First-principles data

Within PBE0-D3(BJ)/SMD//B3LYP-D4, Si-O bond breaking by aqueous F⁻ etchant in the Si(OH)3-OZr(OH)3 cluster model of Zr silicate (with 3 extra explicit water molecules and 1 M etchant, via an associative route) (remark: this method missed its lab check; includes the metal's uptake of water; the metal may hold too few waters; forms with a further bridge, which can be much lower, were left out) is found to have a ΔG of the reactant complex vs. separated reactants (25 °C) of -31.5 kJ mol⁻¹, a G(TS1) − G(separated reactants) for Si–F formation at 25 °C of 45.5 kJ mol⁻¹, a ΔGIM relative to the sum of the isolated reactants (adduct intermediate, T = 25 °C) of 8.9 kJ mol⁻¹, a ΔG_TS2 relative to the free reactants (Si-O breaking, T = 25 °C) of 30.1 kJ mol⁻¹ and a product-complex free energy at 25 °C, referenced to the free reactants of -0.2 kJ mol⁻¹.
the aqueous hydrolysis of the silicon model compound SiH(SiH3)(OH)-SiH3 at the Si-Si bond (+3 explicit H2O, pure H2O, associative) was studied in DLPNO-CCSD(T)/CBS//B3LYP-D4 plus ωB97M-V/SMD solvation (remark: this method missed its lab check), where its ΔG of the reactant complex vs. separated reactants (25 °C) equals 15.8 kJ mol⁻¹, its free energy of intermediate 1 (adduct) at 25 °C with respect to the separated reactants equals 105.9 kJ mol⁻¹, its Gibbs free energy of TS2 (Si–Si bond cleavage) relative to the separated reactants at 25 °C equals 114.3 kJ mol⁻¹, its second-intermediate free energy referenced to the free reactants (bond broken, entering group bonded to the centre, 25 °C) equals 96.2 kJ mol⁻¹, its relative Gibbs energy of the third transition state (hydrogen transfer, 25 °C, separated reactants = 0) equals 103.8 kJ mol⁻¹ and its product-complex free energy at 25 °C, referenced to the free reactants equals -79.1 kJ mol⁻¹.
the aqueous cleavage of the Si-N bond of Si(OH)3-NHBH2 (a cluster model of SiBN) by H3PO4 (3 further explicit waters, etchant at 1 mol/L, direct path with no adduct) was studied in PBE0-D3(BJ)/SMD//B3LYP-D4 (remark: this method missed its lab check), where its ΔG of the reactant complex vs. separated reactants (25 °C) equals 10.5 kJ mol⁻¹, its free energy of activation (ΔG‡) measured from the separate reactants for replacing the Si-N bond with Si-O at 25 °C equals 101.9 kJ mol⁻¹ and its product-complex free energy at 25 °C, referenced to the free reactants equals -30.5 kJ mol⁻¹.
silicon–hydrogen bond cleavage by the OH⁻ ion in water for silicon modeled as a SiH(SiH3)2-H cluster (no further explicit waters, etchant at 1 mol/L, associative path) was studied in DLPNO-CCSD(T)/CBS//B3LYP-D4 plus ωB97M-V/SMD solvation (remark: this method missed its lab check; with so few waters the separated reactants lie too high, so the etchant seems too reactive), where its ΔG of the reactant complex vs. separated reactants (25 °C) equals 19.2 kJ mol⁻¹, its G(TS1) − G(separated reactants) for Si–O formation at 25 °C equals 30.1 kJ mol⁻¹, its ΔGIM relative to the sum of the isolated reactants (adduct intermediate, T = 25 °C) equals -10.7 kJ mol⁻¹, its G(TS2) − G(separated reactants) for the Si–H bond-breaking and H-transfer step at 25 °C equals 29.9 kJ mol⁻¹ and its product-complex free energy at 25 °C, referenced to the free reactants equals -75.5 kJ mol⁻¹.